1. 3C-gallium(III) phosphide, substitutional gold impurity at the gallium site, charge +1, spin 3/2, about Td symmetry, nucleus: P with 4 Ga at 2.36 Å, 9.74 Å from the atom with the most spin, mean of 12 alike: hybrid DFT (HSE06) (remark: the ground state is unsure; the isotropic part lacks core polarization) smallest-magnitude principal value of the ³¹P hyperfine tensor 1.52 MHz, ³¹P hyperfine parameter A_yy (principal value of intermediate magnitude) 1.77 MHz, strongest principal phosphorus-31 hyperfine coupling 4.90 MHz